{"formula": "monoclinic hafnium oxide", "sg": "P2₁/c, No. 14", "case": "S atom occupying an O lattice site, S = 1/2 center of charge -1 and roughly C1 symmetry, on the O site coordinated by 3 Hf at 2.08 Å on average", "xc": "r2SCAN on HSE06 geometries", "net unpaired spin on all hafnium atoms combined [electrons]": 0.67, "net unpaired spin on all oxygen atoms combined [electrons]": 0.32, "net unpaired spin on all sulfur atoms combined [electrons]": 0.01}